First-principles data

Crystal  Space group  Method  Valence-band separation E<sub>v1</sub> − E<sub>v2</sub> [eV]
RbSmS4  P4/nbm  r²SCAN+rVV10  0.74
strontium carbide  Immm  r²SCAN  0.91
Fr<sub>4</sub>ZnP<sub>2</sub>  R-3m  r²SCAN+rVV10  0.27
C<sub>5</sub>H<sub>3</sub>Cl<sub>2</sub>HgI<sub>2</sub>N  C2/c  r²SCAN+rVV10  0.00
K<sub>2</sub>GeSe<sub>2</sub>S  C2/m  r²SCAN+rVV10  0.01
wolframite-type NaScW<sub>2</sub>O<sub>8</sub>  -  r²SCAN  0.00
RbAg<sub>2</sub>InBr<sub>6</sub>  R3  r²SCAN+rVV10  0.00
Rb<sub>3</sub>NdV<sub>2</sub>O<sub>8</sub>  P-3m1  r²SCAN  0.00
C12H12BIN2O3  P-1  r²SCAN+rVV10  0.11
Bi2Ga2Al2O9  Pbam  r²SCAN  0.00
C2H8N10O2  P21/c  r²SCAN+rVV10  0.00
octasulfur monoxide  Pca2<sub>1</sub>  r²SCAN+rVV10  0.00